First-principles data

At the r²SCAN+rVV10 shifted to the HSE06 gap level, monoclinic thallium technetium fluoride (Tl3TcF7) (Cm) shows a refractive index along a* (λ = 589 nm) of 1.81, a refractive index nb at 589 nm of 1.86 and a n (E ∥ c, λ = 589 nm) of 1.89.
At the r²SCAN shifted to the HSE06 gap level, NaAtO2F2 (Cmcm) shows a refractive index along the a axis at 589 nm of 1.72, a refractive index nb at 589 nm of 1.74 and a n (E ∥ c, λ = 589 nm) of 2.01.
At the r²SCAN+rVV10 shifted to the HSE06 gap level, tetragonal AlPTe4 (P-42c) shows an index of refraction at 589 nm for light polarized perpendicular to the c-axis of 4.20 and a n (E ∥ c, λ = 589 nm) of 4.44.
At the r²SCAN shifted to the HSE06 gap level, trigonal potassium mercury scandium fluoride (KHgScF6) (P-31c) shows an index of refraction at 589 nm for light polarized perpendicular to the c-axis of 1.51 and a n (E ∥ c, λ = 589 nm) of 1.46.
According to r²SCAN+rVV10 shifted to the HSE06 gap, C9H11Cl2NO2 (C2/m) has a refractive index nb at 589 nm of 1.62, a principal refractive index at 589 nm (axis close to the bc-plane normal) of 1.67 and a RI at 589 nm (10° from the c axis) of 1.78.
At the r²SCAN+U shifted to the HSE06 gap level, monoclinic Co2O(CO3)2 (C2) shows a n(589 nm) at 6° from the a axis of 1.71, a refractive index nb at 589 nm of 1.74 and a RI at 589 nm (close to the ab-plane normal) of 1.92.
According to r²SCAN+rVV10 shifted to the HSE06 gap, hexagonal W2MoSe2S4 (P-6m2) has an index of refraction at 589 nm for light polarized perpendicular to the c-axis of 4.87 and a n (E ∥ c, λ = 589 nm) of 3.07.
At the r²SCAN+U shifted to the HSE06 gap level, triclinic SrCa7Mn5Ti3O22 (P1) shows a n(589 nm) at 39° from the a axis of 2.39, a RI at 589 nm (40° from the c axis) of 2.47 and a refractive index at 589 nm in a direction 13° from the b axis of 2.61.